First-principles data

With PBEsol, we obtain for Ag$_{2}$CuO$_{3}$ [C2/c] (uniaxially strained by +1.5% along [100]) a volume per atom of 13.0 Å³ per atom.

With PBE, we obtain for Sn$_{2}$Pb$_{5}$Si [P3m1] a volume per atom of 38.6 Å³ per atom.

With PET-OMat-S (machine-learned potential), we obtain for Sc5Al2N7 [C2/m] (-1.5% biaxial strain in the (001) plane) an E(ε) − E(0) of 7.028 meV atom⁻¹ and a half-trace of the in-plane stress tensor (compression negative) of -7.175 GPa.

With PBE, we obtain for WCo7 [Pmm2] (on the lattice of FeCo7) a net magnetic moment μ of 1.02 μ_B/atom.

Calculations on TiMoTe$_{4}$ [Pmn2$_{1}$] with rev-vdW-DF2 yield a volume per atom of 26.3 Å³ per atom.

Calculations on ordered Si$_{0.5}$Ge$_{0.5}$ [P$\bar{6}$m2] (uniaxially strained by +2% along [11$\bar{2}$0]) with PBEsol yield an average lateral strain of -0.370 %.

Calculations on Sc2AlN3 [Immm] with PBE yield a calculated VBM–CBM gap of 0.46 eV.

Calculations on ZnSiO$_{3}$ ilmenite with PBE yield a mass density of 5.039 g/cc, an avg. NN distance r$_{NN}$ of 1.833 Å, an a of 4.804 Å, a cell length c of 14.00 Å and a minimum nearest-neighbour distance for Zn of 1.992 Å. When it is measured, the density is 5.253 g/cm³ (ilmenite, X-ray density, powder X-ray diffraction) and a = 4.746, c = 13.757 Å (ilmenite).

Calculations on Nd$_{2}$Mn$_{6}$Rh$_{6}$P$_{7}$ [P$\bar{1}$] with PBE yield an a of 3.736 Å, a b of 9.565 Å and a cell length c of 9.575 Å.

Calculations on YLuO$_{3}$ [R3c] (uniaxially strained by +1.5% along [11$\bar{2}$0]) with PBEsol yield an E(ε) − E(0) of 1.922 meV atom⁻¹ and a σ (uniaxial, tension positive) of 2.988 GPa.

With CHGNet 0.3.0 (machine-learned potential), we obtain for rock-salt SnSe [Fm$\bar{3}$m] a G$_{VRH}$ of 2.74 GPa, a Hill Young's modulus E$_{H}$ of 8.06 GPa, a C$_{11}$ of 53.15 GPa, a C$_{12}$ of 42.86 GPa, a C$_{44}$ of 1.75 GPa and a ν$_{VRH}$ of 0.471. In experiments on SnSe (Pnma), the shear modulus is 9.7 GPa (ultrasonic pulse echo). In experiments on SnSe (α, Pnma), the Young's modulus is 39 GPa and the Poisson's ratio is 0.22.

With PBE, we obtain for HfNbC2 [P-6m2] a volume per atom of 12.4 Å³ per atom.

With SevenNet-0 (machine-learned potential), we obtain for Ti3Hf2C2N3 [Cm] a bulk modulus of 259 GPa.

Calculations on V3Co [Pm-3n] (+1.6% biaxial strain in the (001) plane, other dimensions held) with PBEsol yield an avg. NN distance r$_{NN}$ of 2.389 Å, a smallest first-neighbour distance of vanadium of 2.301 Å and a maximum first-shell V–neighbour separation r$_{max}$ of 2.857 Å.

Calculations on TiMo [Cmmm] (uniaxially strained by +0.5% along [010]) with EAM (force field) (remark: doubtful: it relaxed to a cell whose proportions differ from the given one's by over 8%) yield a frequency of the lowest Γ-point optical mode (negative values denote imaginary frequencies) of 111.8 1/cm.

Calculations on VOF$_{3}$ [P2$_{1}$/c] (-1.5% biaxial strain parallel to (010)) with PBE+D3(BJ) yield a calculated VBM–CBM gap of 3.30 eV.

Calculations on PtNiCuAl$_{3}$ [P4mm] with PBEsol yield a volume per atom of 13.0 Å³ per atom.

Calculations on Th$_{5}$Sb$_{3}$ [P6$_{3}$/mcm] (at 2 gigapascals) with r2SCAN yield an a of 9.331 Å, a cell length c of 6.377 Å, a mass density of 10.54 g/cc, an avg. NN distance r$_{NN}$ of 3.172 Å, a smallest first-neighbour distance of thorium of 3.166 Å and a maximum first-shell Th–neighbour separation r$_{max}$ of 3.394 Å.

Calculations on B2 CoAl [Pm$\bar{3}$m] with LDA yield a volume per atom of 11.0 Å³ per atom.

With PBE, we obtain for K$_{2}$AuInI$_{6}$ [P4/mmm] (at 4 gigapascals) (remark: doubtful) a N(E) within ~0.2 eV of E$_{F}$ of 0.102 states/eV per atom.

With SevenNet-l3i5 (machine-learned potential), we obtain for Pb$_{2}$SnHfO$_{6}$ [P4/mmm] a volume per atom of 14.2 Å³ per atom.

Calculations on Mn$_{2}$Pt$_{3}$Ni$_{3}$ [P4mm] with PBEsol yield a volume per atom of 12.8 Å³ per atom.

With r2SCAN, we obtain for A-type La$_{2}$O$_{3}$ ((11$\bar{2}$0)-plane biaxial strain: -4.5%, cell clamped out of plane) an electron effective mass m* of 1.24 m_0.

Calculations on Zn$_{4}$AlVO$_{8}$ [P2/m] with MACE-MPA-0 (machine-learned potential) yield a frequency of the lowest Γ-point optical mode (negative values denote imaginary frequencies) of -199.7 1/cm.